Simulation summary

When a free-standing (011) film of 8 cation layers cut from polar orthorhombic (Pca21) Hf0.5Zr0.5O2 (polar axis c, Hf and Zr in alternate planes, with 4 H2O taken up on each face per 37 Å² cell) is calculated with r2SCAN+rVV10 (remark: not checked against measurements), the mean Bader charge of H2O bound to no cations (at the polarization's negative face) is -0.01 e, the mean bond distance to the cation for 1-coordinate H2O on the negatively polarised face is 2.28 Å and the mean net charge from Bader analysis of H2O with 1 cation neighbour on the polarisation's negative face is 0.01 e.
When a freestanding HfO2 membrane with (001) faces and 6 cation layers, derived from the polar oIII polymorph (Pca2_1) (polar axis: c, cell area: 26 Å², adsorbed H2O: 3 per face, H⁺ moved from positive to negative face: 1) is calculated with r2SCAN+rVV10 (remark: not checked against measurements), the mean Bader charge of H2O bound to no cations (at the polarization's negative face) is -0.02 e, the mean bond distance to the cation for 1-coordinate H2O on the negatively polarised face is 2.23 Å and the mean net charge from Bader analysis of H2O with 1 cation neighbour on the polarisation's negative face is -0.02 e.
When a freestanding ZrO2 membrane with (100) faces and 6 cation layers, derived from the polar oIII polymorph (Pca2_1) (top and bottom surfaces each with 3 adsorbed H2O per 26 Å² cell, polar direction c) is calculated with r2SCAN+rVV10 (remark: not checked against measurements; some molecules are loosely bound and turn easily; sensitive to the arrangement of H), the mean Bader charge of H2O bound to no cations (at the face with the higher vacuum level) is -0.02 e.